At the BEEF-vdW level, FeCoAl2 [No. 139] (remark: doubtful: it includes the strain energy of another functional's geometry) shows a relative energy taking the P4/mmm atomic ordering with 33% unlike-species pairs as zero of -4.738 meV per atom.